PBEsol run on La3 Lu1 [Imm2, orthorhombic] finished: ΔH_f = 0.05 eV per atom
MACE-MPA-0 (machine-learned potential) run on C1 N1 Nb1 V1 [Pm, monoclinic] finished: ΔH_f = -0.56 eV per atom
LDA run on N1 Ta1 W1 [P3m1, trigonal], 3:3 superlattice finished: ΔH_f = -0.69 eV per atom
revPBE run on HfTiGe2Si2 [P2], 2 + 2 superlattice finished: ΔH_f = -0.42 eV per atom
PBEsol run on Ta1 Ti1 W1 [Imma, orthorhombic] finished: ΔH_f = -0.01 eV per atom
LDA run on CdHgZn2S2Se2 [P3m1], 2 + 2 superlattice (remark: doubtful: it includes the strain energy of another functional's geometry) finished: ΔH_f = -0.57 eV per atom
MACE-MPA-0 (machine-learned potential) run on NbW2 [Fmmm] finished: ΔH_f = -0.06 eV per atom
PBE run on ordered Ba0.5Ca0.5Al2PbSi [P3m1, trigonal], 2:2 superlattice finished: ΔH_f = -0.14 eV per atom
MACE-MPA-0 (machine-learned potential) run on RbKNb2O6 [Pma2], 2 + 2 superlattice finished: ΔH_f = -2.56 eV per atom
RPBE run on Mo1 Zr2 [Fmmm, orthorhombic] (remark: doubtful: it includes the strain energy of another functional's geometry) finished: ΔH_f = 0.08 eV per atom
PET-OMat-S (machine-learned potential) run on FeCoPtNi [Pmmm] finished: ΔH_f = -0.15 eV per atom
r2SCAN run on ordered Si0.5Ge0.5C3 [P-4m2, tetragonal], 2:2 superlattice finished: ΔH_f = 0.63 eV per atom
PBE+D3 run on Ca1 Cd1 Cl4 [C2/m, monoclinic] finished: ΔH_f = -1.87 eV per atom
PET-OMAD-S (machine-learned potential) run on ordered In1.5Al0.5NSb [Pmm2, orthorhombic] finished: ΔH_f = 0.05 eV per atom
SevenNet-l3i5 (machine-learned potential) run on ordered PbSnSeTe0.5S0.5 [P4/mmm, tetragonal], 2:2 superlattice finished: ΔH_f = -0.42 eV per atom
PBE+D3(BJ) run on S3 Se1 Sn1 Zr1 [P3m1, trigonal] finished: ΔH_f = -1.01 eV per atom
LAK run on Fe1 Mn1 Ni1 Pd1 [Pmmm, orthorhombic] (remark: doubtful: it includes the strain energy of another functional's geometry) finished: ΔH_f = -0.07 eV per atom
PBEsol run on KLaRu2O6 [P4/mmm] finished: ΔH_f = -1.83 eV per atom
PET-OMAD-S (machine-learned potential) run on ordered Mg0.5Cd0.5Se0.5S0.5 [Pc, monoclinic], 2:2 superlattice finished: ΔH_f = -0.95 eV per atom
r2SCAN run on rhombohedral perovskite BiAlO3 finished: ΔH_f = -2.34 eV per atom
LDA run on Al1 C1 Cr1 Mo1 [P63mc, hexagonal] finished: ΔH_f = -0.21 eV per atom
AM05 run on Pd1 Pt1 Te4 [P2/m, monoclinic] finished: ΔH_f = -0.27 eV per atom
PBEsol run on Nb1 P1 S2 Sb1 Ta1 [Cm, monoclinic], 1:1 superlattice (remark: doubtful: it includes the strain energy of another functional's geometry) finished: ΔH_f = -0.70 eV per atom
SevenNet-l3i5 (machine-learned potential) run on MgCdZn2O4 [P-4m2], 1 + 1 superlattice finished: ΔH_f = -1.61 eV per atom